a Si dangling bond (backed by three O) with added F near the interface of SiO2 on Si(001), 3.1 Å into the amorphous SiO2 from interface 1
functional: HISS
remark: one site in one model; shallow levels aren't counted; a lower structure may be missing
stable defect charge state q from VBM to CBM of Si: 0.00 e